h-boron nitride (P6_3/mmc, #194), boron–nitrogen divacancy (v(B)–v(N)), at the measured lattice, charge -1, spin 1/2, about C2v symmetry, nucleus: B with 3 N at 1.44 to 1.47 Å, 3.81 Å from the atom with the most spin, mean of 2 alike / DD-PBE0 on HSE06 geometries / ¹¹B Fermi contact term A_iso: 5.76 MHz / b(¹¹B) (A∥ = a + 2b): 0.72 MHz / boron-11 quadrupole coupling constant (QCC): 3.68 MHz / site spin magnetisation (Voronoi-cell integration): 0.004 electrons